Calculated properties

With GGA-PBEsol, we obtain for SrAg2P4 (I4/mmm) an elastic constant C33 of 98.88 GPa, an elastic constant C44 of 6.15 GPa, a Poisson's ratio (Hill average) of 0.421, a longitudinal speed of sound in a polycrystal of 4.330 km/s, a transverse speed of sound in a polycrystal of 1.603 km/s and an elastic Debye temperature of 195.7 K.